Computed values

When Y6C4Te (Cmcm) is calculated with r²SCAN, the colour CIELAB (L*) is 65, the colour CIELAB (a*) is 3, the colour CIELAB (b*) is 3 and the colour CIELAB (C*) is 4.

We ran HSE on BaNiS2 (P4/nmm) and found that its mean electron effective mass is 1.30 electron masses.

We ran r²SCAN shifted to the HSE06 gap on Pr(OH)₂Cl (P2₁/m, #11) (remark: 4f levels left out) and found that its onset of direct absorption at 1 per μm is 7.07 eV, its computed onset above band gap is 0.62 eV, its onset of direct absorption at 10 per μm is 7.51 eV, its direct absorption at 589 nm is 0.00 per μm and its efficiency of an ideal solar cell 0.5 μm thick by direct absorption is 0.0 %.

When TiPd₆Al (P4/mmm, #123) is calculated with r²SCAN, the colour CIELAB (L*) is 86, the colour CIELAB (a*) is -3, the colour CIELAB (b*) is 4 and the colour CIELAB (C*) is 5.

When ScRh₄Sn₂ (R-3m, #166) is calculated with r²SCAN, the wavelength (dip in reflectance) is 480 nm and the reflectance (dip in reflectance) is 41 %.

We ran r²SCAN on Ca₂AgGaF₈ (Cmmm, #65) and found that its r2SCAN gap without the coupling is 3.03 eV.

When TiTa₂W₃ (P4/mmm, #123) is calculated with r²SCAN, the states at the Fermi level is 1.05 per eV per atom.

When Hf₄GaSi (P4/mcc, #124) is calculated with r²SCAN, the electrons per atom (filled shells, Si 3p) is 3.0 and the band centre from the Fermi level (filled shells, Si 3p) is -3.18 eV.

When WCrCo₂ (P4/mmm, #123) is calculated with r²SCAN, the electrons per atom (filled shells, W 5d) is 5.0, the band centre from the Fermi level (filled shells, W 5d) is -3.29 eV, the electrons per atom (filled shells, Cr 3d) is 5.2, the band centre from the Fermi level (filled shells, Cr 3d) is -2.18 eV, the electrons per atom (filled shells, Co 3d) is 7.8 and the band centre from the Fermi level (filled shells, Co 3d) is -2.05 eV.

We ran r²SCAN+rVV10 on InSn₄As₅ (R3m, #160) and found that its electrons per atom (filled shells, In 5s) is 1.0, its band centre from the valence band top (filled shells, In 5s) is -6.33 eV, its electrons per atom (filled shells, In 5p) is 1.7, its electrons per atom (filled shells, Sn 5s) is 1.5, its band centre from the valence band top (filled shells, Sn 5s) is -6.93 eV and its electrons per atom (filled shells, Sn 5p) is 2.2.

When Ta4Co5 (I4/mmm) is calculated with r²SCAN, the bulk modulus is 220 GPa.

We ran r²SCAN on Ba₂Pd₆InAl (C2/m, #12) and found that its permittivity at 633 nm (ε1) is 3.0 and its permittivity at 633 nm (ε2) is 20.